PET-OMAD-S (machine-learned potential) gives Pd₅ZnSb (space group P4/mmm, tetragonal) an elastic stiffness constant C44 of 79.93 GPa, a ν_VRH of 0.346, a polycrystalline longitudinal sound velocity of 4.654 km/s, a vt (polycrystal) of 2.256 km/s and a Debye characteristic temperature from elastic data of 298.9 K.
PET-OMAD-S (machine-learned potential) predicts that GaAlPSb (space group P3m1) has an elastic stiffness constant C44 of 26.38 GPa, a ν_VRH of 0.287, an empirically estimated Vickers hardness of 4.505 GPa, a polycrystalline longitudinal sound velocity of 4.854 km/s, a vt (polycrystal) of 2.651 km/s and a Debye characteristic temperature from elastic data of 303.5 K.
Stillinger-Weber (force field) predicts that Cd8S5Se2Te (space group P3m1) has an elastic stiffness constant C44 of 31.94 GPa, a ν_VRH of 0.249, a polycrystalline longitudinal sound velocity of 4.422 km/s, a vt (polycrystal) of 2.558 km/s and a Debye characteristic temperature from elastic data of 283.3 K.
PET-MAD-S 1.6 (machine-learned potential) gives Pb3Zn2Te5 (space group R-3m) an elastic stiffness constant C44 of 22.52 GPa, a ν_VRH of 0.355, a polycrystalline longitudinal sound velocity of 2.872 km/s, a vt (polycrystal) of 1.361 km/s and a Debye characteristic temperature from elastic data of 146.8 K.